Computed values

VASP (PBEsol, Makov-Payne) predicts that threefold-coordinated oxygen vacancy adjacent to Sn and Sc in polar HfO₂ at Δμ(O) = −2 eV has a first-electron trap depth of 2.50 eV, a relaxation energy E_rel of the first electron of 1.19 eV, a defect correlation energy U of -0.285 eV and an EB of 0.829 eV.